DFT results

At the optB88-vdW level, Mo1 O4 W1 [P-6m2] (biaxially strained by -3% in the (0001) plane) shows a volume of 10.9 Å³/atom. At the DFT-PBEsol level, Ge1 Si2 Sn1 [P-4m2] shows a volume of 24.0 Å³/atom. At the DFT-PBEsol level, Cd1 F4 Sr1 [R-3m] shows a volume of 14.4 Å³/atom. At the MACE-MPA-0 (machine-learned potential) level, Ga2 Se1 Te3 Tl2 [Fmm2] shows a volume of 31.7 Å³/atom. According to DFT-PBEsol, Al6 As5 Ga1 Sb2 [R3m] (biaxially strained by +1.6% in the (0001) plane) has a volume of 25.2 Å³/atom. At the PBE+U level, Ge2 K2 Mn1 O6 [C222₁] shows a volume of 16.9 Å³/atom. At the DFT-PBEsol level, Cr1 Nb1 Te4 [Cmmm] shows a volume of 26.7 Å³/atom. According to DFT-PBE, SnGeSi2O8 [P3] (at 2 GPa) has a volume of 17.8 Å³/atom.